First-principles data

[r²SCAN] trigonal NbMn8Ni3 intermetallic in P3m1, #156 (remark: doubtful; without LO-TO splitting): highest zone-center phonon = 438 cm⁻¹
[PBEsol] tetragonal AgCu3Au3 intermetallic in I4mm, #107 (remark: without LO-TO splitting): highest zone-center phonon = 222 cm⁻¹
[SevenNet-l3i5 (machine-learned potential)] tetragonal ZrCr4Co intermetallic in P4/mmm, #123 (remark: without LO-TO splitting): highest zone-center phonon = 339 cm⁻¹
[MACE-MPA-0 (machine-learned potential)] tetragonal ordered In0.8Al0.2P0.6As0.4 in I-4m2, #119 (remark: without LO-TO splitting): highest zone-center phonon = 326 cm⁻¹
[PET-MAD-S 1.6 (machine-learned potential)] SrSnF6 in R-3 (remark: doubtful: it relaxed to a cell whose proportions differ from the given one's by over 8%; without LO-TO splitting): highest zone-center phonon = 601 cm⁻¹
[HSE06] tetragonal V5MoC4 (vanadium molybdenum carbide) in P4/m, #83 (remark: without LO-TO splitting): highest zone-center phonon = 645 cm⁻¹
[PBEsol] orthorhombic Na2SnBr4 (sodium tin bromide) in Cmmm, #65 (remark: without LO-TO splitting): highest zone-center phonon = 182 cm⁻¹
[PBEsol] monoclinic ordered W0.25Mo0.75 in P2/m, #10 (remark: without LO-TO splitting): highest zone-center phonon = 267 cm⁻¹